Simulation summary

According to r2SCAN meta-GGA, CsNdRu4As4 (space group P4/mmm) has a calculated density of 7.56 g/cm^3, a decomposition energy ΔEd (compound minus competing phases) of 7 meV per atom and a density of states at the Fermi energy of 0.38 per eV per atom.

At the GGA-PBE level, CaBe2Ge2-type Ni2NdAs2 shows a calculated density of 8.11 g/cm^3, a decomposition energy ΔEd (compound minus competing phases) of -43 meV per atom and a density of states at the Fermi energy of 0.38 per eV per atom.